{"compound": "triclinic Cd2 Mg1 O8 P2", "space_group": "P-1, triclinic", "method": "r2SCAN with spin–orbit coupling", "valence spin splitting [meV]": 0.00, "valence spin splitting coefficient α [eV Å]": 0.00, "conduction spin splitting [meV]": 0.00, "conduction spin splitting coefficient α [eV Å]": 0.00}
{"compound": "tetragonal As1 P3 Pd4 Sr2", "space_group": "P-4m2, tetragonal", "method": "DFT-r2SCAN", "mean Bader charge (Sr) [e]": 1.42, "mean Bader charge (Pd) [e]": -0.30, "mean Bader charge (As) [e]": -0.18, "mean Bader charge (P) [e]": -0.49}
{"compound": "orthorhombic As1 Cs1 O4 Tl2", "space_group": "Imm2, orthorhombic", "method": "r2SCAN with spin–orbit coupling", "valence spin splitting [meV]": 14, "conduction spin splitting [meV]": 11, "conduction spin splitting coefficient α [eV Å]": 0.36}
{"compound": "tetragonal Au1 Br1 Cs2", "space_group": "P4/mmm, tetragonal", "method": "r2SCAN+rVV10", "nearest neighbours (Cs–Br) [Å]": 3.66, "nearest neighbours (Cs–Au) [Å]": 3.67}
{"compound": "monoclinic Ag2 In2 La3", "space_group": "C2/m, monoclinic", "method": "DFT-r2SCAN", "reflectance (450 nm) [%]": 48, "reflectance (550 nm) [%]": 53, "reflectance (633 nm) [%]": 57, "reflectance (650 nm) [%]": 57}
{"compound": "tetragonal Fe1 In1 Nb2", "space_group": "P4/mmm, tetragonal", "method": "DFT-r2SCAN", "formation energy [eV per atom]": 0.00}
{"compound": "rhombohedral Cu1 La1 Pt2", "space_group": "R-3m, rhombohedral", "method": "DFT-r2SCAN", "colour CIELAB (L*)": 80, "colour CIELAB (a*)": -5, "colour CIELAB (b*)": 7, "colour CIELAB (C*)": 8}
{"compound": "monoclinic Ag1 Al1 S1 Te1", "space_group": "Cc, monoclinic", "method": "r2SCAN+rVV10", "electrons per atom (filled shells, Ag 4d)": 9.9, "band centre from the valence band top (filled shells, Ag 4d) [eV]": -3.34, "electrons per atom (filled shells, Al 3p)": 1.7, "electrons per atom (filled shells, Te 5s)": 1.7, "band centre from the valence band top (filled shells, Te 5s) [eV]": -11.04, "electrons per atom (filled shells, Te 5p)": 4.6}